Calculated properties

Hf2Mn3Fe (10-10) [P63/mmc, hexagonal], t_film = 4.2 Å | DFT (r2SCAN) | surface energy 1.94 J/m2
FeCo3B4 [Pm, monoclinic], Cu substituting for Co (Cu_Co) (site 1 of 3), sublattice concentration 1/12 | DFT (r2SCAN) | lattice constant a 3.924 Å | lattice constant b 3.002 Å | lattice constant c 5.253 Å | mean distance from the doped site to its 7 nearest neighbours 2.174 Å | change in volume per atom 0.713 %